optB88-vdW//rev-vdW-DF2 predicts that the reaction MoO2(acac)2* → MoO2(acac)* + acac* on Mo(110) precovered with 3.4 C2H5 per nm² (1.75 nm² cell, acac: acetylacetonate) (remark: the same calculation in rev-vdW-DF2 missed its lab check on clean surfaces' barriers; the barrier may be far too high, as the path may not begin at the reactant's lowest pose; the barrier may be far too high, as the top wasn't joined to the reactant; no saddle, as the path falls straight to the products) has a peak energy of the proposed reaction pathway with respect to the adsorbed reactant of 0.57 eV and a highest energy on the proposed pathway, relative to the vapour-phase reactant of -4.61 eV.
r²SCAN+rVV10//rev-vdW-DF2 predicts that Si2H6(ad) → 2 SiH3(ad) on Si-terminated NiSi2(111), precovered with 9.5 Cl per nm² (1.15 nm² cell) (remark: the same calculation in rev-vdW-DF2 missed its lab check on clean surfaces' barriers; the surface itself rearranges; the layer rearranges into a higher form than its reference, and a lower one may exist; no saddle, and the path may rise further) has a peak energy of the proposed reaction pathway with respect to the adsorbed reactant of 3.85 eV, a maximum energy along the proposed path relative to the separately adsorbed products of 2.80 eV and a highest energy on the proposed pathway, relative to the vapour-phase reactant of 3.60 eV.
rev-vdW-DF2 gives the reaction Ti(N(CH3)2)3(Cp)* → Ti(cyclo[CCHCHCHCH])(N(CH3)2)3* + H* on Si-terminated C54-TiSi2(111) precovered with 3.3 N(CH3)2 per nm² (1.82 nm² cell) (remark: this method missed its lab check on clean surfaces' barriers; the barrier may be far too high, as the top wasn't joined to the reactant; no saddle, as the path falls straight to the products) a peak energy of the proposed reaction pathway with respect to the adsorbed reactant of 1.92 eV and a highest energy on the proposed pathway, relative to the vapour-phase reactant of 1.23 eV.
optB88-vdW//rev-vdW-DF2 gives bond scission in SiIN(C(CH3)(NCH(CH3)2))(CH(CH3)2)* giving iPr-amd* + SiI* on CoSi2(110) with mixed Co/Si termination (iPr-amd: N,N'-diisopropylacetamidinate) (remark: the same calculation in rev-vdW-DF2 missed its lab check; no saddle, as the path falls straight to the products) a peak energy of the proposed reaction pathway with respect to the adsorbed reactant of 0.32 eV.
optB88-vdW//rev-vdW-DF2 predicts that the reaction AlH3(N(CH3)3)* → AlH3* + N(CH3)3* on Al/Sc-terminated Al3Sc(111) precovered with 5.2 I per nm² (1.16 nm² cell) (remark: the same calculation in rev-vdW-DF2 missed its lab check on clean surfaces' barriers; the layer rearranges into a higher form than its reference, and a lower one may exist; no saddle was found on the path) has a peak energy of the proposed reaction pathway with respect to the adsorbed reactant of 1.16 eV.
optB88-vdW//rev-vdW-DF2 predicts that the surface reaction N2O(ads) → N2(ads) + O(ads) on Rh(111) precovered with 1.9 ethylcyclopentadienyl groups per nm² (1.57 nm² cell) (remark: the same calculation in rev-vdW-DF2 missed its lab check on clean surfaces' barriers; no saddle was found on the path) has a peak energy of the proposed reaction pathway with respect to the adsorbed reactant of 0.00 eV, a maximum energy along the proposed path relative to the separately adsorbed products of 2.26 eV and a highest energy on the proposed pathway, relative to the vapour-phase reactant of -0.94 eV.
rev-vdW-DF2 predicts that SiHCl2* → SiHCl* + Cl* on Si/Ti-terminated Ti5Si3(0001) (remark: this method missed its lab check; the program warned about an electronic state; no saddle was found on the path) has a peak energy of the proposed reaction pathway with respect to the adsorbed reactant of 0.41 eV.
r²SCAN+rVV10//rev-vdW-DF2 predicts that SiH2Cl2* dissociation into SiHCl2* and H* on Si-terminated NbSi2(10-12) with 16.3 preadsorbed F atoms per nm² (1.53 nm² cell) (remark: the same calculation in rev-vdW-DF2 missed its lab check on clean surfaces' barriers; the surface itself rearranges; the layer rearranges into a lower form than its reference; it may split as it lands; the layer has a lower arrangement that the search missed; counts from the reactant's rearranged layer; may include a further rebuilding of the surface; no saddle, and the path may rise further) has a peak energy of the proposed reaction pathway with respect to the adsorbed reactant of 1.47 eV.
r²SCAN+rVV10//rev-vdW-DF2 predicts that the reaction Mo((CH3)3CN)2(N(CH3)2)2* → Mo((CH3)3CN)2(N(CH3)2)* + N(CH3)2* on Si-terminated tetragonal MoSi2(112) precovered with 3.6 I per nm² (1.65 nm² cell) (remark: the same calculation in rev-vdW-DF2 missed its lab check on clean surfaces' barriers; no saddle was found on the path) has a peak energy of the proposed reaction pathway with respect to the adsorbed reactant of 1.00 eV.
RPBE//rev-vdW-DF2 predicts that CH3CH2CH2CH* → CH3CH2CH2C* + H* on Al/Ru-terminated RuAl(110) (remark: no saddle was found on the path) has a peak energy of the proposed reaction pathway with respect to the adsorbed reactant of 0.29 eV.